Calculated properties

r2SCAN meta-GGA predicts that a Zn atom (bonded to 5 O; 3.81 Å from the defect) at an O vacancy holding one H (charge -1; as H on metal; the missing O was bonded to 1 In and 3 Ga; nearest metals Ga at 2.0 Å, Ga at 2.2 Å, Ga at 2.5 Å, In at 2.5 Å and In at 2.9 Å) in amorphous InGaZnO4 (remark: not checked against measurements; a learned potential made the glass; metals trap two of the electrons, and in HSE06 such forms are almost never as stable as charge +1; without the cell's charged background, about 0.2 eV higher per unit of positive charge; with the core hole its sign may differ) has an initial-state Zn 1s binding energy relative to the average for zinc in the defect-free film of 0.25 eV and a change in the atom's initial-state Zn 1s binding energy on introducing the defect of 0.23 eV.